## Si2N2O/Si(001) interface, N vacancy (charge +1; 4.6 Å into the amorphous Si2N2O from the interface; nearest its centre are N at 1.5 Å, Si at 1.7 Å and Si at 1.9 Å) in a stack
PBEsol on HSE06 geometries results
remark: atoms' shifts narrowly missed their lab check; one small model of the interface
defect-induced initial-state N 1s CLS of a single atom at 1.5 Å from the centre of the defect: 1.19 eV
defect-induced initial-state Si 2p CLS of a single atom at 1.7 Å from the centre of the defect: 0.33 eV
initial-state Si 2p core-level shift (CLS) in binding energy due to the defect for a single atom at 1.9 Å from its centre (lower in value of 2 inequivalent sites there): 0.04 eV
defect-induced ΔEB(Si 2p) (initial state, one atom 1.9 Å from the defect center, higher of 2 distinct values there): 0.46 eV
initial-state N 1s core-level shift (CLS) in binding energy due to the defect for a single atom at 2.7 Å from its centre (lower in value of 2 inequivalent sites there): 0.25 eV
defect-induced ΔEB(N 1s) (initial state, one atom 2.7 Å from the defect center, higher of 2 distinct values there): 0.74 eV

## Si3N4 with an overlayer of SiO2, interstitial O (charge 0; 2.9 Å into the amorphous Si3N4 from the interface; nearest its centre are O at 0.0 Å, Si at 1.6 Å and Si at 1.6 Å) in a stack
PBEsol on HSE06 geometries results
remark: atoms' shifts narrowly missed their lab check; one small model of the interface; atoms move off their sites
defect-induced ΔEB(N 1s) (initial state, one atom 2.7 Å from the defect center, highest of 3 distinct values there): 0.93 eV
defect-induced initial-state N 1s CLS of a single atom at 3.0 Å from the centre of the defect: -0.03 eV
defect-induced initial-state O 1s CLS of a single atom at 3.0 Å from the centre of the defect: -0.06 eV
initial-state Si 2p core-level shift (CLS) in binding energy due to the defect for a single atom at 3.2 Å from its centre (lower in value of 2 inequivalent sites there): -0.40 eV
defect-induced ΔEB(Si 2p) (initial state, one atom 3.2 Å from the defect center, higher of 2 distinct values there): -0.04 eV
defect-induced initial-state Si 2p CLS of a single atom at 3.3 Å from the centre of the defect: -0.11 eV